{"formula": "As7 Cr6 Fe8 Ni8", "sg": "#121", "xc": "PBE", "maximum spin magnetic moment on a single atom [μB]": 3.070}
{"formula": "Al1 Mg6 Sn1", "sg": "#123", "case": "+1% biaxial strain in the (100) plane", "xc": "MVS", "calculated energy band gap [eV]": 0.00}
{"formula": "Ca1 Cd1 O6 Se1 Zn1", "sg": "#146", "xc": "PBEsol", "remark": "doubtful", "hole effective mass (harmonic mean over directions) [m₀]": 4.748}
{"formula": "Pd3 Sc2 Y1", "sg": "#123", "xc": "TASK", "electronic density of states near the Fermi level (within about 0.2 eV) [states/eV per atom]": 0.557}
{"formula": "B1 hafnium(III) nitride", "measured": "Debye temperature = 421 K (B1, calorimetric, computed per mole of metal atoms only, low-temperature specific heat)", "xc": "CHGNet 0.3.0 (machine-learned potential)", "longitudinal sound speed in the polycrystalline material [km/s]": 4.738, "transverse elastic wave velocity in the polycrystal [km/s]": 1.810, "Debye temperature derived from elastic moduli [K]": 269.8}
{"formula": "C1 In1 Lu3", "sg": "#221", "xc": "SCAN", "electronic density of states near the Fermi level (within about 0.2 eV) [states/eV per atom]": 0.106}
{"formula": "ZrSi3C4", "sg": "Amm2", "xc": "RPA@r2SCAN", "ΔEf [eV/atom]": -0.06}
{"formula": "Pb3 S1 Sn3 Te5", "sg": "#8", "case": "-2.4% biaxial strain in the (001) plane", "xc": "HSE06", "lattice constant a [Å]": 23.11, "lattice parameter b [Å]": 4.383, "unit-cell parameter c [Å]": 8.014, "volumetric mass density [g/cm^3]": 7.177, "average nearest-neighbour interatomic distance [Å]": 2.986, "shortest Sn–neighbor distance in the first coordination shell [Å]": 2.623}
{"formula": "Fe4 Pd1 Pt3", "sg": "#47", "xc": "PBEsol", "volume per atom [A^3/atom]": 13.4}
{"formula": "Ta2FeIr3", "sg": "Cmmm", "xc": "TM", "electronic density of states near the Fermi level (within about 0.2 eV) [states/eV per atom]": 0.440}
{"formula": "B1 Ga3 N2 Sb2", "sg": "#6", "xc": "rVV10", "calculated energy band gap [eV]": 0.00}
{"formula": "Ca2 Re1 Rh3", "sg": "#166", "xc": "PBEsol+DMFT", "maximum PM-phase persistent d-shell moment [μB]": 0.020, "maximum instantaneous local moment of a d shell [μB]": 1.158, "effective mass enhancement": 1.062}
{"formula": "TiO (titanium(II) oxide)", "sg": "#189", "case": "-0.75% biaxial strain in the (0001) plane", "xc": "r2SCAN+rVV10", "calculated energy band gap [eV]": 0.00}
{"formula": "Mn1 Pd2 Sc1", "sg": "#123", "xc": "LDA", "ΔEf [eV/atom]": -0.51}
{"formula": "Fe8 Mn1 Pt3", "sg": "#47", "xc": "r2SCAN", "remark": "not the ground state; doubtful: it relaxed to a cell whose proportions differ from the given one's by over 8%", "bulk modulus K [GPa]": 175}
{"formula": "Cu5 Hg1", "sg": "#123", "xc": "HSE06", "remark": "doubtful: it includes the strain energy of another functional's geometry", "total-energy difference E − E_P-62m [meV per atom]": 8.31}